DFT results

Cs3Au in C2/m by r2SCAN meta-GGA -> magnetic moment 0.0 Bohr magnetons per atom
Ba3ZnIn in Cmcm, no. 63 by r2SCAN+rVV10 -> magnetic moment 0.0 Bohr magnetons per atom